Simulation summary

When intermetallic LaYSn (space group I4/mmm) is calculated with r²SCAN, the reflectivity (450 nm) is 40 %, the reflectivity (550 nm) is 44 %, the reflectivity (633 nm) is 51 % and the reflectivity (650 nm) is 51 %.
We ran HSE on Rb2CdSnO4 (space group I-4) and found that its calculated smallest direct gap is 3.17 eV, its bandgap calculated with spin–orbit coupling (SOC) is 3.17 eV and its calculated direct gap Eg,dir with spin-orbit coupling included is 3.17 eV.
When NbSe2IBr (space group P-1) is calculated with r²SCAN+rVV10, the calculated smallest direct gap is 1.17 eV and the bandgap calculated with spin–orbit coupling (SOC) is 1.13 eV.
When CrPdAs (chromium palladium arsenide) (space group P-62m) is calculated with r²SCAN, the Cr 3d electron count per atom (filled states) is 5.0, the chromium 3d band centre (filled states only, Fermi level at zero) is -2.19 eV, the Pd 4d electron count per atom (filled states) is 9.3, the palladium 4d band centre (filled states only, Fermi level at zero) is -3.11 eV, the As 4s electron count per atom (filled states) is 1.6 and the arsenic 4s band centre (filled states only, Fermi level at zero) is -12.10 eV.
We ran r²SCAN on intermetallic Nb2Ru3Al (space group Cmmm) and found that its Al quadrupolar coupling constant CQ (absolute value) is 3.42 MHz and its highest pure quadrupole resonance frequency of aluminum is 1.03 MHz.
When intermetallic Ca5Pd2Sn (space group I4/mcm) is calculated with r²SCAN, the total spin moment M_spin with spin–orbit coupling (SOC) is 0.42 μB per formula unit.
When RuOClF (space group Imm2) is calculated with r²SCAN+rVV10 shifted to the HSE06 gap, the zero-frequency electronic refractive index is 3.38, the ε_inf is 11.4, the long-wavelength birefringence is 3.011, the photon energy hν at the 1 per micron onset of direct absorption is 2.27 eV, the calculated onset–gap separation (E_onset − E_gap) is 0.04 eV and the photon energy hν at the 10 per micron onset of direct absorption is 2.30 eV.
We ran r²SCAN on Ni4GeP (space group Pnma) and found that its Vzz at the Ge nucleus is 7.83 ×10²¹ V/m², its asymmetry parameter of the electric field gradient at Ge is 0.46, its Ge quadrupolar coupling constant CQ (absolute value) is 37.1 MHz, its highest pure quadrupole resonance frequency of germanium is 6.07 MHz, its Vzz at the P nucleus is 1.73 ×10²¹ V/m² and its asymmetry parameter of the electric field gradient at P is 0.32.
We ran HSE on Rb3Ca2PaO6 (space group C2/m) and found that its calculated smallest direct gap is 5.38 eV, its bandgap calculated with spin–orbit coupling (SOC) is 5.03 eV and its calculated direct gap Eg,dir with spin-orbit coupling included is 5.13 eV.
We ran r²SCAN on Ba(BrO3)2 (space group Fdd2) and found that its Ba 5p electron count per atom (filled states) is 6.0, its occupied Ba 5p band center relative to the valence band maximum is -9.67 eV, its Br 4p electron count per atom (filled states) is 2.5, its occupied Br 4p band center relative to the valence band maximum is -5.56 eV, its O 2p electron count per atom (filled states) is 4.8 and its occupied O 2p band center relative to the valence band maximum is -1.82 eV.
When intermetallic Ni2VGa (space group I4/mmm) is calculated with r²SCAN, the N_3d(EF) of Ni in states/(eV·Ni atom) is 0.51, the N_3d(EF) of V in states/(eV·V atom) is 0.89, the N_4s(EF) of Ga in states/(eV·Ga atom) is 0.009 and the N_4p(EF) of Ga in states/(eV·Ga atom) is 0.15.
When intermetallic ZrNi4 (space group C2/m) is calculated with r²SCAN, the average Bader charge of Zr is 1.68 e and the average Bader charge of Ni is -0.42 e.
We ran r²SCAN on intermetallic PdPt15Cu4 (space group P4/mmm) and found that its N_4d(EF) of Pd in states/(eV·Pd atom) is 0.88, its N_5d(EF) of Pt in states/(eV·Pt atom) is 0.86 and its N_3d(EF) of Cu in states/(eV·Cu atom) is 0.27.
When Rb2Cu3PdF12 (rubidium copper palladium fluoride) (space group R-3m) is calculated with r²SCAN, the conduction-band effective mass parallel to the ab plane is 8.0 mₑ and the me*[001] is 8.8 mₑ.
We ran HSE on intermetallic Sc2RhAl (space group F-43m) and found that its calculated bandgap energy is 0.69 eV.
When Sr2Pt4Sn3As (strontium platinum tin arsenide) (space group P-4m2) is calculated with r²SCAN, the real part of the dielectric constant at a wavelength of 633 nm is -8.1 and the imaginary permittivity ε″ at 633 nm is 13.
When intermetallic Hf5Fe4Ag (space group P4/mmm) is calculated with r²SCAN, the DOS at the Fermi level (SOC included) is 0.44 per eV per atom.
When Li4PN3 (space group Cc) is calculated with r²SCAN shifted to the HSE06 gap, the refractive index (589 nm, 6° from c) is 1.90, the index of refraction for b-polarized light (589 nm) is 2.02 and the refractive index at 589 nm nearly normal to the bc plane is 2.06.
When CaY2Zn4Si4 (calcium yttrium zinc silicide) (space group Immm) is calculated with r²SCAN, the nearest-neighbour Zn–Si distance is 2.34 Å, the nearest-neighbour Ca–Zn distance is 3.08 Å and the nearest-neighbour Y–Si distance is 3.10 Å.
We ran r²SCAN on Sc4Rh7Ge6 (scandium rhodium germanide) (space group Im-3m) and found that its bare conduction-electron plasma energy Ep is 2.87 eV, its lowest bulk plasmon energy is 17.36 eV, its solar absorptance of an opaque sample is 48 %, its T_vis of a 10 nm film is 19 % and its interband ε2 averaged over 800–2500 nm is 18.
When Ca2AgTaO6 (space group P21/m) is calculated with r²SCAN shifted to the HSE06 gap, the calculated onset–gap separation (E_onset − E_gap) is 0.24 eV, the photon energy hν at the 10 per micron onset of direct absorption is 2.13 eV, the α_dir(589 nm) is 7.0 per μm and the ideal PCE at 0.5 μm absorber thickness (direct transitions only) is 21.0 %.
When NH4Y(SO4)2·H2O (space group P21/c) is calculated with r²SCAN, the elastic stiffness C46 is 5.5 GPa.
We ran r²SCAN on intermetallic Nb5MnRu6 (space group Immm) and found that its g(EF) is 0.59 per eV per atom.
When ZrNbTe4 (space group P2/m) is calculated with r²SCAN+rVV10, the Nb quadrupolar coupling constant CQ (absolute value) is 52.0 MHz and the highest pure quadrupole resonance frequency of niobium is 8.59 MHz.